DFT results

Calculations on a (100)-oriented surface of MoGeSi [No. 65] (film 7.0 angstroms in thickness) with GGA-PBE yield a surface energy per unit area of 1.84 J m-2.

Calculations on the (11-20) surface of NiAs-type CrSb [P63/mmc] (5.9 Å film) with GGA-PBE (remark: doubtful: it includes the strain energy of another functional's geometry) yield a surface energy per unit area of 1.09 J m-2.